DFT results

Crystal & System & Theory & Remark & Result \\
\hline
Zn replacing Si near the interface of an amorphous SiO$_{2}$ layer on amorphous InGaZnO$_{4}$ & interface 1, depth 2.3 Å into a-SiO$_{2}$, 4 oxygen neighbors & DFT-HSE06 & one site in one model; includes a wider rearrangement of the stack; involves a charge at which the stack's own anions bond to each other; not converged with the cell's size; this method missed its lab check; includes rebonding & Franck–Condon (vertical) transition level from charge -1 to 0, above E$_{v}$ of a-InGaZnO$_{4}$ 0.45 eV; structural relaxation energy after vertical charging, q = -1 to q = 0 1.94 eV; mass-weighted atomic displacement on charge capture or emission, ΔQ (0/-1) 19.4 amu^½ Å \\
Zn replacing Hf near the interface of an amorphous HfO$_{2}$ layer on amorphous InGaZnO$_{4}$ & interface 2, depth 0.5 Å into a-HfO$_{2}$, 8 oxygen neighbors & DFT-HSE06 & one site in one model; a metastable level; includes a wider rearrangement of the stack; involves a charge at which the stack's own anions bond to each other; not converged with the cell's size; this method missed its lab check; includes rebonding & Franck–Condon (vertical) transition level from charge +1 to 0, above E$_{v}$ of a-InGaZnO$_{4}$ 3.07 eV; structural relaxation energy after vertical charging, q = +1 to q = 0 1.78 eV; Franck–Condon (vertical) transition level from charge 0 to +1, above E$_{v}$ of a-InGaZnO$_{4}$ 0.33 eV; structural relaxation energy after vertical charging, q = 0 to q = +1 0.96 eV; mass-weighted atomic displacement on charge capture or emission, ΔQ (+1/0) 28.1 amu^½ Å \\